diamond cubic silicon, pair made of interstitial H and a Si vacancy (H_i–Vac_Si), charge 0, spin 1/2, about Cs symmetry, nucleus: Si with 4 Si at 2.36 Å, 3.8 Å from the atom with the most spin | hybrid DFT (HSE06) | net unpaired spin inside the atomic Voronoi polyhedron: 0.037 electrons | local s-channel spin population (PAW-sphere projection): 0.003 electrons | p contribution to the site's PAW-sphere spin magnetisation: 0.013 electrons | atomic d spin population ρ_d (PAW sphere): 0.001 electrons